Simulation summary

transition-state theory on r2SCAN+rVV10 (no better than guessing on published processes) predicts that the initial uptake of (cyclopentadienyl)tris(dimethylamido)hafnium after the inhibitor pyrrole (100 Pa; a layer with a one-molecule gap in each cell wherever it stays) on clean Cu(111) compared with amorphous SiO2 with an OH density of 4.1 nm⁻² (P_prec = 10 Pa) (remark: this method missed its lab check on sticking probabilities; first steps on ideal surfaces, not a film's selectivity; one patch of a glass that a learned potential made; the slab has a lower form; this approach missed its lab check on selectivity; uptake on Cu(111) is rough; uptake on SiO2 is rough) has a log10[uptake rate on Cu(111) / uptake rate on SiO2] at 150 °C of -0.6, a log10[uptake rate on Cu(111) / uptake rate on SiO2] at 250 °C of -1.7 and a log10[uptake rate on Cu(111) / uptake rate on SiO2] at 350 °C of -2.4.